Simulation summary

Compound & Symmetry & Method & Modulus of rigidity (Hill average) [GPa] & VRH Young's modulus [GPa] & VRH Poisson's ratio & Polycrystalline P-wave velocity [km s⁻¹] & Transverse acoustic velocity v$_{T}$ in polycrystalline form [km s⁻¹] & θ$_{D}$ from elastic constants [K] \\
\hline
Y$_{2}$HfGeO$_{7}$ & Cm, no. 8 & SevenNet-0 (machine-learned potential) & 37.18 & 99.98 & 0.345 & 5.456 & 2.656 & 356.4 \\